{"formula": "Si3BO3N3", "sg": "No. 176", "xc": "r2SCAN", "magnetization M [μ_B/atom]": 0.00}
{"formula": "TlSbF6", "sg": "No. 166", "xc": "r2SCAN+rVV10", "magnetization M [μ_B/atom]": 0.00}
{"formula": "WSc2C2N", "sg": "No. 194", "xc": "r2SCAN", "magnetization M [μ_B/atom]": 0.00}
{"formula": "TiSrCl6", "sg": "No. 1", "xc": "r2SCAN", "magnetization M [μ_B/atom]": 0.00}
{"formula": "Ga2CuTe3I", "sg": "No. 8", "xc": "r2SCAN+rVV10", "magnetization M [μ_B/atom]": 0.00}
{"formula": "gamma-ZrH", "sg": "No. 131", "xc": "r2SCAN", "magnetization M [μ_B/atom]": 0.00}
{"formula": "PdAsH", "sg": "No. 74", "xc": "r2SCAN", "magnetization M [μ_B/atom]": 0.00}
{"formula": "CsAsCl6", "sg": "P1", "xc": "r2SCAN+rVV10", "magnetization M [μ_B/atom]": 0.00}
{"formula": "InLiSiSe4", "sg": "No. 17", "xc": "r2SCAN+rVV10", "magnetization M [μ_B/atom]": 0.00}
{"formula": "NbCuBr3Cl3", "sg": "No. 146", "xc": "r2SCAN+D4", "magnetization M [μ_B/atom]": 0.00}
{"formula": "InNaO2", "sg": "No. 166", "xc": "r2SCAN", "magnetization M [μ_B/atom]": 0.00}
{"formula": "W4PrNa5O16", "sg": "No. 10", "xc": "r2SCAN", "remark": "4f moments left out", "magnetization M [μ_B/atom]": 0.00}
{"formula": "CdScLiP2", "sg": "No. 156", "xc": "r2SCAN+rVV10", "magnetization M [μ_B/atom]": 0.00}
{"formula": "SrPbC2O6", "sg": "No. 160", "xc": "PBEsol", "magnetization M [μ_B/atom]": 0.00}
{"formula": "Bi4Te5S", "sg": "P-6m2", "xc": "HSE06+D3", "magnetization M [μ_B/atom]": 0.00}
{"formula": "Pd2Na", "sg": "No. 227", "xc": "r2SCAN", "magnetization M [μ_B/atom]": 0.00}
{"formula": "KAlSi2O6", "sg": "C2", "xc": "r2SCAN", "magnetization M [μ_B/atom]": 0.00}
{"formula": "LuCu5", "sg": "F-43m", "xc": "r2SCAN", "magnetization M [μ_B/atom]": 0.00}
{"formula": "AgOCN", "sg": "No. 11", "xc": "optB86b-vdW", "magnetization M [μ_B/atom]": 0.00}
{"formula": "TlSe-type GaInSe2", "xc": "rev-vdW-DF2", "magnetization M [μ_B/atom]": 0.00}
{"formula": "GeS", "sg": "No. 44", "xc": "r2SCAN+D4", "magnetization M [μ_B/atom]": 0.00}
{"formula": "K2Na(BF4)3", "sg": "P213", "xc": "r2SCAN+rVV10", "magnetization M [μ_B/atom]": 0.00}
{"formula": "VAg4O4", "sg": "No. 82", "xc": "r2SCAN+rVV10", "magnetization M [μ_B/atom]": 0.00}
{"formula": "Cr3InS6", "sg": "No. 12", "xc": "r2SCAN+rVV10", "magnetization M [μ_B/atom]": 0.00}
{"formula": "Tl7PtSe8", "sg": "Fm-3m", "xc": "r2SCAN", "magnetization M [μ_B/atom]": 0.00}
{"formula": "Bi2SrNa4", "sg": "No. 166", "xc": "r2SCAN+rVV10", "magnetization M [μ_B/atom]": 0.00}
{"formula": "AuCu3-type In3Yb", "xc": "r2SCAN", "magnetization M [μ_B/atom]": 0.00}
{"formula": "NiBaP", "sg": "No. 194", "xc": "r2SCAN+rVV10", "magnetization M [μ_B/atom]": 0.00}
{"formula": "CoRhAl2", "sg": "Fm-3m", "xc": "r2SCAN", "magnetization M [μ_B/atom]": 0.00}
{"formula": "TaZrB2", "sg": "No. 38", "xc": "r2SCAN", "magnetization M [μ_B/atom]": 0.00}
{"formula": "Al2IrLi3", "sg": "No. 123", "xc": "r2SCAN", "magnetization M [μ_B/atom]": 0.00}
{"formula": "RhTcHf2", "sg": "No. 225", "xc": "r2SCAN", "magnetization M [μ_B/atom]": 0.00}